DFT results

We ran r2SCAN on V_O+H near the SiO2/4H-SiC polar-face interfaces (depth 3.1 Å in a-SiO2 from interface 1, on Si-face 4H-SiC (0001)) (remark: one site in one model; shallow levels aren't counted) and found that its most stable defect charge state at the valence-band edge of 4H-SiC is 1 e and its stable charge state at the CBM of 4H-SiC is 0.00 e.